According to r²SCAN+D3(BJ), SeO3 in P-42_1c, tetragonal (at 2 GPa) has an electron effective mass of 0.59 electron masses.
At the HSE06 level, PbBeZn2Te4 in P3m1 shows an electron effective mass of 0.73 electron masses.
According to r2SCAN, MgScNO in Pbcm, orthorhombic (at 3 GPa) has an electron effective mass of 0.66 electron masses.
According to mBJ, RbKC2O2 in Cmcm, orthorhombic has an electron effective mass of 0.72 electron masses.
According to HSEsol, LiMgBN2 in I-4m2, tetragonal has an electron effective mass of 0.48 electron masses.
According to r²SCAN+D3(BJ), MgAl2GeO6 in P-3m1, trigonal has an electron effective mass of 0.45 electron masses.
According to r²SCAN+D3(BJ)-ATM, C8H7BrS2 in P-1 has an electron effective mass of 2.85 electron masses.
At the HSE06 level, CdPb4Se5 in I4/mmm (+1% biaxial strain in the (110) plane) shows an electron effective mass of 0.22 electron masses.
According to HSE06, SnZrO3 in Amm2, orthorhombic has an electron effective mass of 0.36 electron masses.
According to r²SCAN+D3(BJ), C10H4N2S2 in P-1, triclinic (at 4 GPa) has an electron effective mass of 1.59 electron masses.
According to mTASK, tetragonal BiOBr (biaxial ε_∥ = -3%, (001) plane) has an electron effective mass of 0.38 electron masses.
According to rVV10, C6H2F4O2 in P21/c (at 1 GPa) has an electron effective mass of 0.60 electron masses.
At the PBEsol level, MgZnMo2O8 in P2 (+0.75% shear strain between [010] and [001]) shows an electron effective mass of 1.41 electron masses.
At the r2SCAN level, ordered Ga0.6Al0.4As in I-4m2, tetragonal (+1.5% strain applied along the [100] axis) shows an electron effective mass of 0.09 electron masses.
According to PBEsol, BiAlB2O6 in C2 (+1.12% shear strain between [100] and [010]) has an electron effective mass of 0.85 electron masses.
According to vdW-DF2, BaAl2PbO6 in R-3, rhombohedral has an electron effective mass of 0.47 electron masses.
At the HSE06+D3 level, SbNS2Cl6 in Immm, orthorhombic shows an electron effective mass of 2.28 electron masses.
According to GLLB-SC, BiSe2 in C2/m, monoclinic has an electron effective mass of 0.25 electron masses.
At the PBEsol+D3 level, MgCd2S3 in P3m1, trigonal shows an electron effective mass of 0.17 electron masses.
At the PBEsol level, Cd8Mg2SeSTe8 in P1 (at 1.5 GPa) shows an electron effective mass of 0.09 electron masses.
According to r2SCAN, CsRbLi2Br4 in Imm2, orthorhombic (under +1.2% shear between [100] and [010]) has an electron effective mass of 0.39 electron masses.
At the PBEsol level, Li2SnI4 in P1, triclinic (P1-ordered, unlike-pair fraction 62%) shows an electron effective mass of 0.45 electron masses.
At the rev-vdW-DF2 level, TeSO4 in C2/c (remark: doubtful) shows an electron effective mass of 1.66 electron masses.
According to LAK, Y2Ga4AlInN8 in Amm2, orthorhombic has an electron effective mass of 0.24 electron masses.